Calculated properties

We ran G0W0@HSE06 with spin-orbit coupling on CdAlBiTe in R3m (start: HSE06) and found that its signed inversion gap at the G0W0 level (negative when bands are inverted) is 0.31 eV.
We ran G0W0@HSE06 with spin-orbit coupling on ZrIrBi in F-43m and found that its signed inversion gap at the G0W0 level (negative when bands are inverted) is 0.82 eV and its G0W0 class margin is 0.82 eV.
When CdIn4As4Se in R3m is calculated with G0W0@HSE06 with spin-orbit coupling, the signed inversion gap at the G0W0 level (negative when bands are inverted) is 0.38 eV.
When HgInAsSe in R3m is calculated with G0W0@HSE06 with spin-orbit coupling, the signed inversion gap at the G0W0 level (negative when bands are inverted) is 0.19 eV.